{"compound": "hexagonal lanthanum(III) oxide", "space_group": "P-3m1, #164", "system": "zirconium–germanium complex (Zr_{La}–Ge_{La})", "method": "PBE0", "remark": "Ge_La–Zr_La(0) has rearranged away from the named sites; the host may rearrange around Ge_La–Zr_La(0)", "(+2/0) defect level above the top of the valence band [eV]": 3.66, "(0/−2) defect level above the top of the valence band [eV]": 4.75}